Simulation summary

CoNi$_5$ in P4/mmm, no. 123 by PET-OMat-S (machine-learned potential) -> wavenumber of the lowest-lying optical phonon at the Brillouin zone centre (negative if imaginary) 108.4 cm⁻¹
Cd$_5$MgS$_3$Te$_3$ in Cm, no. 8 by MACE-MPA-0 (machine-learned potential) -> wavenumber of the lowest-lying optical phonon at the Brillouin zone centre (negative if imaginary) 30.04 cm⁻¹